Calculated properties

ordered Mg0.25Cd0.75Se0.25Te0.25S0.5 [No. 38] | DFT-HSE06 | computed band gap 1.68 eV